Calculated properties

ordered AgGe0.5Si0.5Te2 (Fmm2), electrons as charge carriers by r2SCAN with spin–orbit coupling (remark: The undoped crystal's own electrons and holes change the coefficient by 10 μV/K or more up to 10¹⁸ per cm³ at 300 K, up to 10¹⁹ at 600 K and up to 10¹⁹ at 900 K, and the second set's often at heavier doping and lower temperature too. Those values hang on the gap, and on giving electrons and holes the same relaxation time. r2SCAN usually makes a gap too narrow. HSE06 gives these bands a gap of 0.41 eV) => Seebeck coefficient at 600 K (doping 1e+18 per cm³) -40 μV/K, Seebeck coefficient at 600 K (doping 1e+19 per cm³) -138 μV/K, Seebeck coefficient at 600 K (doping 1e+20 per cm³) -108 μV/K